* NiAu₂GeO₄ in P2/m: r2SCAN+U formation energy from the elements -1.1 eV atom⁻¹
* CdGeAsP in I2₁2₁2₁: r2SCAN formation energy from the elements -0.2 eV atom⁻¹
* SrWN3 in C2/m: r2SCAN formation energy from the elements -0.8 eV atom⁻¹
* Mg₂Ga₂S₅ in P-3m1: rev-vdW-DF2 formation energy from the elements -1.1 eV atom⁻¹